Computed values

Within PBEsol, YGa$_{2}$AlN$_{4}$ (space group Pmm2, #25) is found to have a minimum optical phonon frequency ω$_{min}$ at the Γ point (imaginary modes negative) of 118.5 cm-1, an average ε$_{∞}$ of 6.419 and a direction-averaged n(0) of 2.534.